[LC-ωPBE] near-interface Si dangling bond with one O and two Si back-bonds at SiO2-covered Si0.75Ge0.25(001) strained to Si, 0.7 Å into the Si0.75Ge0.25 from interface 2, total charge 0, reaction: Si• + H2O → Si-OH + H (remark: one path at one site in one model; the released atom ends up bonded, not free; an end point may not be fully relaxed; not checked against measurements): final-state energy relative to the isolated neutral dangling bond and gas-phase H2O = 0.01 eV
[r2SCAN] a Ga dangling bond (backed by three N) near the interface of Si3N4 on the polar faces of Al0.25Ga0.75N, 0.6 Å into the Al0.25Ga0.75N from interface 1, the metal face, (0001), of Al0.25Ga0.75N against Si3N4, total charge 0, reaction: Ga• + H2O → Ga-OH + H (remark: one path at one site in one model; the bonds that change differ from those named; the products have a lower arrangement; not checked against measurements): final-state energy relative to the isolated neutral dangling bond and gas-phase H2O = -0.23 eV
[r2SCAN] Ga dangling bond with two As and one O back-bond near the Al2O3/Ga-terminated GaAs(001) interface, 0.5 Å into the GaAs from interface 2, the lower cation-terminated (001) face of GaAs against Al2O3, total charge 0, reaction: Ga• + H2O → Ga-OH + H (remark: one path at one site in one model; the released atom ends up bonded, not free; the products have a lower arrangement; not checked against measurements): final-state energy relative to the isolated neutral dangling bond and gas-phase H2O = -0.12 eV
[RPBE] •Si≡C3 defect near the Al2O3/4H-SiC(0001) interface, 0.8 Å into the 4H-SiC from interface 1, the Si face, (0001), of 4H-SiC against Al2O3, total charge 0, reaction: Si• + H2O → Si-OH + H (remark: one path at one site in one model; an end point may not be fully relaxed; the path dips below its end; not checked against measurements): final-state energy relative to the isolated neutral dangling bond and gas-phase H2O = 0.29 eV
[HSE06] Si DB with Si_2O backbonding near the Al2O3/Si(001) interface, 0.6 Å into the Si from interface 1, the upper (001) face of Si against Al2O3, total charge 0, reaction: Si• + H2O → Si-OH + H (remark: one path at one site in one model; the released atom ends up bonded, not free; an end point may not be fully relaxed; not checked against measurements): final-state energy relative to the isolated neutral dangling bond and gas-phase H2O = -0.43 eV
[r2SCAN+rVV10] Si dangling bond (backed by two O and one Ge) near the interface of SiO2 on Ge(001), 1.1 Å into the amorphous SiO2 from interface 2, total charge 0, reaction: Si• + H2O → Si-OH + H (remark: one path at one site in one model; the released atom ends up bonded, not free; not checked against measurements): final-state energy relative to the isolated neutral dangling bond and gas-phase H2O = -1.01 eV
[r2SCAN] silicon dangling bond back-bonded to three silicon atoms near the interface of HfSiO4 with Si(001), 0.6 Å into the Si from interface 1, the upper (001) face of Si against HfSiO4, total charge 0, reaction: Si• + H2O → Si-OH + H (remark: one path at one site in one model; the released atom ends up bonded, not free; an end point may not be fully relaxed; the path dips below its end; the products have a lower arrangement; not checked against measurements): final-state energy relative to the isolated neutral dangling bond and gas-phase H2O = -0.05 eV
[LC-ωPBE] a Ga dangling bond (backed by two As and one O) near the interface of Al2O3 on cation-terminated In0.5Ga0.5As(001), 0.5 Å into the In0.5Ga0.5As from interface 2, the lower cation-terminated (001) face of In0.5Ga0.5As against Al2O3, total charge 0, reaction: Ga• + H2O → Ga-OH + H (remark: one path at one site in one model; the released atom ends up bonded, not free; the products have a lower arrangement; not checked against measurements): final-state energy relative to the isolated neutral dangling bond and gas-phase H2O = 0.02 eV
[r2SCAN+rVV10] SiO2 on (110)-oriented Si, Si dangling bond (backed by three Si, a centre of the Pb family) near the interface, 0.7 Å into the Si from interface 2, total charge 0, reaction: Si• + H2O → Si-OH + H (remark: one path at one site in one model; the bonds that change differ from those named; the released atom ends up bonded, not free; the products have a lower arrangement; not checked against measurements): final-state energy relative to the isolated neutral dangling bond and gas-phase H2O = 0.28 eV
[r2SCAN+rVV10] Si dangling bond with mixed back-bonding (two C, one N) near nitrided-SiO2-covered 4H-SiC(11-20), 0.6 Å into the 4H-SiC from interface 1, total charge 0, reaction: Si• + H2O → Si-OH + H (remark: one path at one site in one model; an end point may not be fully relaxed; the path dips below its end; not checked against measurements): final-state energy relative to the isolated neutral dangling bond and gas-phase H2O = -0.22 eV
[HSE06] Si DB with N_2O backbonding near the Si4O5N2/Si(001) interface, 1.9 Å into the amorphous Si4O5N2 from interface 1, total charge 0, reaction: Si• + H2O → Si-OH + H (remark: one path at one site in one model; an end point may not be fully relaxed; not checked against measurements): final-state energy relative to the isolated neutral dangling bond and gas-phase H2O = -0.26 eV
[HSE06] near-interface Si dangling bond backed by three O, SiO2 on Si0.5Ge0.5(001) strained to Si, 3.6 Å into the amorphous SiO2 from interface 2, total charge 0, reaction: Si• + H2O → Si-OH + H (remark: one path at one site in one model; an end point may not be fully relaxed; the path dips below its end; not checked against measurements): final-state energy relative to the isolated neutral dangling bond and gas-phase H2O = -0.47 eV